Q: What does DFT (r2SCAN) give for a (1 -1 0) slab of triclinic Rb3As4OBr4Cl2F7 [#1]?
A: The surface energy is 0.08 J m-2.